Simulation summary

An Al atom (bonded to 5 O at 1.76 to 2.17 Å; 5.2 Å into the amorphous Al2O3 from the interface) in a stack of Al2O3 on As-terminated In0.5Ga0.5As(001) was studied in HSE06 ΔSCF (remark: atoms' shifts narrowly missed their lab check; one small model of the interface; the alloy is an ordered stand-in; the frozen core made Al's shifts 12% off in test molecules), where its core-level Al 2p binding-energy shift (relative to the mean line inside the amorphous Al2O3) equals -0.03 eV.

An In atom (with a share of the trapped electrons; neighbours O at 2.07, 2.13 and 2.21 Å; nearest metal In at 2.84 Å; 1.78 Å from the defect) at an O vacancy holding one H (charge -1; as H on metal; the missing O was bonded to 2 In and 1 Zn; nearest metals In at 1.6 Å, In at 1.8 Å, Zn at 2.2 Å, Zn at 2.6 Å and In at 3.4 Å) in low-density non-crystalline InGaZnO4 (mass density 5.24 g/cm³) was studied in LAK ΔSCF on r2SCAN geometries (remark: not checked against measurements; a learned potential made the glass; metals trap two of the electrons, and in HSE06 such forms are almost never as stable as charge +1; without the cell's charged background, about 0.2 eV higher per unit of positive charge), where its core-level In 3d binding-energy shift (relative to its element's mean in the defect-free film) equals -0.15 eV.

Within a collision-limit estimate on r2SCAN-D4//PBE0-D3(BJ), the gas-phase reaction CrBr4 → CrBr3 + Br (remark: not checked against measurements) is found to have a log10 of an upper bound on the high-pressure rate constant in s⁻¹ (200 °C) of -8.3, a log10 of an upper bound on the high-pressure rate constant in s⁻¹ (300 °C) of -3.8 and a log10 of an upper bound on the high-pressure rate constant in s⁻¹ (400 °C) of -0.6.

Within B3LYP-D4/C-PCM, the first transition state in the aqueous cleavage of the Si-C bond of Si(OH)F2-CH3 (a cluster model of a low-k organosilicate) by acid hydrolysis with H3O⁺ (3 further explicit waters, etchant at 1 mol/L, associative path; at this point: Si-O forms and H transfer) is found to have a Si-C distance (bond to the leaving group) of 1.848 Å, a magnitude of the imaginary frequency of 411 cm-1, a Si-O distance (forming bond) of 2.028 Å and an angle between the forming bond and the bond to the leaving group of 87 degrees.

An I atom (bonded to Ti; accepting 2 H bonds from O; one of 4 alike) of intact adsorbed TiI4 on hydroxylated alpha-phase Al2O3 (0001) with 15.3 × 10¹⁴ bridging OH groups per cm² (at a coverage of 0.73/nm²) was studied in HSE06 ΔSCF on r2SCAN+rVV10 geometries (remark: its lab check passed, but had no case like this), where its core-level I 3d5/2 binding energy (from the vacuum level of the adsorbate-free surface, calibrated to one measured line) equals 622.86 eV.

A freestanding 0.84-nm-thick (100)-oriented thin film of PtSi [Pnma] (12 atomic layers thick, Si surface and Pt subsurface layers on each side, 0.96 Å apart before relaxation) was studied in RPBE on rescaled r2SCAN geometries (remark: this method missed its lab check on elements' work functions), where its work function equals 4.80 eV.

C1 (CaF2-type) NiSi2 with Al substituted on Ni sites at the Σ11 (113)[1-10] symmetric tilt grain boundary (1 solute atom per 0.72 nm²) was studied in RPBE (remark: not checked against measurements), where its Rice-Wang change in the work of separation per solute atom (negative if embrittling) (solute left where the cleavage finds it) equals -1.07 eV.

Within PBEsol on r2SCAN geometries, Zr-site vacancy in a-Ni50Zr50 (site-averaged) (remark: not checked against measurements; a learned potential made the glass; only 2 sites gave a value; sites were chosen for an easy hop of the host's atom) is found to have a barrier for a neighbouring Zr atom to hop in of 0.17 eV.